DFT results

According to DFT-r2SCAN, orthorhombic Sc₃IrB₇ (Cmcm, #63) has a mean Bader basin volume (Sc) of 9.9 Å³, a mean Bader basin volume (Ir) of 15.4 Å³ and a mean Bader basin volume (B) of 9.6 Å³.
At the r2SCAN+rVV10 shifted to the HSE06 gap level, monoclinic KNa₃Ag₂Sb₂ (Pm, #6) shows a refractive index at 589 nm (along b) of 3.53, a refractive index at 589 nm (at 38° from c) of 3.24 and a refractive index at 589 nm (at 49° from a) of 5.02.
At the DFT-r2SCAN level, AuZnSn2 (R3m) shows an electrons per atom (filled shells, Au 5d) of 9.7, a band centre from the Fermi level (filled shells, Au 5d) of -5.01 eV, an electrons per atom (filled shells, Zn 3d) of 10, a band centre from the Fermi level (filled shells, Zn 3d) of -7.67 eV, an electrons per atom (filled shells, Sn 5s) of 1.7 and a band centre from the Fermi level (filled shells, Sn 5s) of -6.79 eV.
At the DFT-r2SCAN level, cubic Lu₂Nb₂O₇ (Fd-3m, #227) shows a permittivity at 633 nm (ε1) of 5.3 and a permittivity at 633 nm (ε2) of 2.1.
According to DFT-r2SCAN, orthorhombic CaCoSi₂ (Cmcm, #63) has an interband ε2 (0.5 eV) of 33, an interband ε2 (0.75 eV) of 20, an interband ε2 (1 eV) of 19, an interband ε2 (1.25 eV) of 25, an interband ε2 (1.5 eV) of 20 and an interband ε2 (2 eV) of 11.
At the r2SCAN+rVV10 level, triclinic C₁₁H₁₀CuN₄O₅ (P-1, #2) shows an electron density of states mass of 19 m_e, an effective density of conduction states at 300 K of 2.1e+21 per cm³, a distance to the next conduction band of its spin of 0.80 eV, a hole density of states mass of 20 m_e, an effective density of valence states at 300 K of 2.2e+21 per cm³ and a distance to the next valence band of its spin of 0.08 eV.
According to DFT-r2SCAN, cubic Sc₂ZnIn (Fm-3m, #225) has a volume of 20.5 Å³/atom.
According to r2SCAN+rVV10, Sb4O5F2 (P21/c) has a mean electron mass of 2.30 m_e.
At the r2SCAN+rVV10 shifted to the HSE06 gap level, tetragonal Pt(NH₃)₄Cl₂ (I4/mmm, #139) shows an onset of direct absorption at 1 per μm of 5.55 eV, a theoretical onset above band gap of 1.29 eV, an onset of direct absorption at 10 per μm of 5.72 eV, a direct absorption at 589 nm of 0.00 per μm and an efficiency of an ideal solar cell 0.5 μm thick by direct absorption of 0.0 %.
At the DFT-r2SCAN level, tetragonal LaIr₂Al₂ (P4/nmm, #129) shows a theoretical band gap of 0.00 eV.
At the DFT-HSE06 level, triclinic CsTaH₂Cl₈ (P-1, #2) shows a theoretical least direct gap of 4.02 eV, a theoretical band gap with spin-orbit coupling of 3.91 eV and a theoretical least direct gap with spin-orbit coupling of 3.96 eV.
According to DFT-r2SCAN, orthorhombic Y₃TaO₇ (Cmcm, #63) has a distance to the next valence band of 0.09 eV.